First-principles data

r²SCAN+rVV10//rev-vdW-DF2 gives Ru(10-15) with adsorbed CH2CHC(CCH)CHC (remark: the same calculation in rev-vdW-DF2 missed its lab check) an E_f (vs. CH4(g), H2(g)) of 6.31 eV.
r2SCAN predicts that interstitial O in amorphous InGaZnO4 (at a site where it rests at charge 0 as a peroxide ion, with O bonded to Ga at 1.86 Å, Ga at 2.25 Å, and O bonded to Zn at 1.92 Å, Fermi level at the conduction band minimum, against ½O2) (remark: a learned potential made the glass; not checked against measurements, and a related check on crystals missed; a single hole may be bound too weakly; one site in one model; includes a lasting rearrangement of the glass) has a formation energy in charge state -1 of -0.41 eV.
r²SCAN+rVV10//rev-vdW-DF2 predicts that SiH3* on Cl-precovered Mo(110), 8.9 Cl nm⁻² (1.12 nm² cell) (remark: the same calculation in rev-vdW-DF2 missed its lab check on clean surfaces; the layer rearranges into a higher form than its reference, and a lower one may exist) has an E_f (vs. SiH4(g), H2(g)) of -0.01 eV and a coverage-induced change in adsorption energy from the clean surface (positive if weaker) of 2.35 eV.